Calculated properties

The (010) surface of In2Al2AsSb3 (space group P1) (4.4 Å film) was studied in r2SCAN+SOC (remark: doubtful: it includes the strain energy of another functional's geometry), where its surface formation energy equals 0.45 J m⁻². A (010) slab of orthorhombic ordered Hf0.5Zr0.5Ge (space group Pmc21) (slab thickness = 5.3 Å) was studied in rev-vdW-DF2 (remark: doubtful: it includes the strain energy of another functional's geometry), where its surface formation energy equals 2.21 J m⁻². A (100) slab of tetragonal In3BiTe4 (space group I4/mmm) (slab thickness = 12.5 Å) was studied in PET-MAD-S 1.6 (machine-learned potential), where its surface formation energy equals 0.21 J m⁻². A (010) slab of monoclinic CuCdGaS3 (space group Cm) (slab thickness = 7.7 Å) was studied in DFT (LDA) (remark: doubtful: it includes the strain energy of another functional's geometry), where its surface formation energy equals 0.55 J m⁻². A (110) slab of tetragonal NbV4W5 (space group P4/mmm) (slab thickness = 8.7 Å) was studied in DFT-HSE06 (remark: doubtful: it includes the strain energy of another functional's geometry), where its surface formation energy equals 3.15 J m⁻². A (10-10) slab of trigonal Co2Ni2Cu (space group P-3m1) (slab thickness = 8.5 Å) was studied in optPBE-vdW (remark: doubtful: it includes the strain energy of another functional's geometry), where its surface formation energy equals 2.45 J m⁻². Within DFT-r2SCAN, the (110) surface of TaIr (space group P4/mmm) (4.0 Å film) is found to have a surface formation energy of 3.03 J m⁻². A (010) slab of orthorhombic Sc3Cu (space group Pnma) (slab thickness = 8.7 Å) was studied in DFT-PBEsol, where its surface formation energy equals 1.55 J m⁻². A (110) slab of tetragonal W5As4 (space group I4/m) (slab thickness = 20.3 Å) was studied in DFT-PBEsol, where its surface formation energy equals 1.18 J m⁻². A (100) slab of tetragonal Ca4BiTe2I (space group I4/mmm) (slab thickness = 9.5 Å) was studied in DFT-PBEsol, where its surface formation energy equals 0.35 J m⁻². A (110) slab of tetragonal RuIr3 (space group P4/mmm) (slab thickness = 7.6 Å) was studied in DFT-PBEsol, where its surface formation energy equals 3.44 J m⁻². Within r2SCAN+D3(BJ)-ATM, a (11-20) slab of hexagonal Na2TaVSe4 (space group P-6m2) (slab thickness = 8.6 Å) (remark: doubtful: it includes the strain energy of another functional's geometry) is found to have a surface formation energy of 0.83 J m⁻². A (11-20) slab of trigonal ThCu2P2 (space group P-3m1) (slab thickness = 5.9 Å) was studied in DFT-PBEsol, where its surface formation energy equals 1.29 J m⁻². A (100) slab of orthorhombic ordered CdS0.2Se0.8 (space group Immm) (slab thickness = 5.9 Å) was studied in SevenNet-l3i5 (machine-learned potential), where its surface formation energy equals 0.59 J m⁻². Within DFT-r2SCAN, the (100) surface of MgCu2GeSe4 (space group I-42m) (11.4 Å film) is found to have a surface formation energy of 0.78 J m⁻². Within vdW-DF-C09, a (010) slab of orthorhombic BaMg5Pt2 (space group Immm) (slab thickness = 4.1 Å) (remark: doubtful: it includes the strain energy of another functional's geometry) is found to have a surface formation energy of 1.03 J m⁻². Within DFT-PBEsol, the (110) surface of CaLaZn (space group I4mm) (10.2 Å film) is found to have a surface formation energy of 0.78 J m⁻². A (100) slab of tetragonal ScNbSi (space group I4/mmm) (slab thickness = 5.7 Å) was studied in DFT-r2SCAN, where its surface formation energy equals 2.02 J m⁻². Within DFT-PBEsol, a (110) slab of tetragonal Pd5Ag4Zn (space group P4/mmm) (slab thickness = 6.0 Å) is found to have a surface formation energy of 1.53 J m⁻². The (11-20) surface of IrCo (space group P-6m2) (6.6 Å film) was studied in SevenNet-0 (machine-learned potential), where its surface formation energy equals 2.75 J m⁻². Within DFT-HSE06, a (100) slab of orthorhombic Ca6AuZn5 (space group Cmmm) (slab thickness = 7.7 Å) (remark: doubtful: it includes the strain energy of another functional's geometry) is found to have a surface formation energy of 0.70 J m⁻². The (100) surface of PuOCl (space group P4/nmm) (7.9 Å film) was studied in DFT-r2SCAN (remark: doubtful: it includes the strain energy of another functional's geometry), where its surface formation energy equals 0.69 J m⁻². A (11-20) slab of trigonal Ag2AuIn (space group P3m1) (slab thickness = 6.0 Å) was studied in DFT-PBEsol, where its surface formation energy equals 0.76 J m⁻². A (111) slab of cubic Y3Al (space group Pm-3m) (slab thickness = 5.4 Å) was studied in DFT (LDA) (remark: doubtful: it includes the strain energy of another functional's geometry), where its surface formation energy equals 1.16 J m⁻². Within SevenNet-l3i5 (machine-learned potential), a (100) slab of monoclinic LaAuO3 (space group P21/m) (slab thickness = 7.6 Å) is found to have a surface formation energy of 0.46 J m⁻². Within DFT-r2SCAN, the (100) surface of CsSrCl3 (space group P4/mbm) (7.8 Å film) is found to have a surface formation energy of 0.26 J m⁻². Within DFT-PBEsol, a (110) slab of orthorhombic Mn5Fe2Ni3 (space group Cmmm) (slab thickness = 4.6 Å) (remark: doubtful) is found to have a surface formation energy of 2.47 J m⁻². The (010) surface of K3LaF6 (space group C2/m) (10.0 Å film) was studied in r2SCAN+SOC (remark: doubtful: it includes the strain energy of another functional's geometry), where its surface formation energy equals 0.28 J m⁻². Within DFT-r2SCAN, a (100) slab of monoclinic InGaTe3 (space group C2) (slab thickness = 6.4 Å) is found to have a surface formation energy of 0.23 J m⁻². A (110) slab of cubic ZrIrCuAl (space group F-43m) (slab thickness = 6.6 Å) was studied in DFT-HSE06 (remark: doubtful: it includes the strain energy of another functional's geometry), where its surface formation energy equals 1.71 J m⁻². A (010) slab of monoclinic ordered Cd0.4Hg0.6S0.2Te0.8 (space group Cm) (slab thickness = 9.0 Å) was studied in DFT-PBEsol, where its surface formation energy equals 0.20 J m⁻². Within DFT-r2SCAN, the (11-20) surface of Co2Sb3 (space group R-3c) (9.6 Å film) is found to have a surface formation energy of 1.05 J m⁻².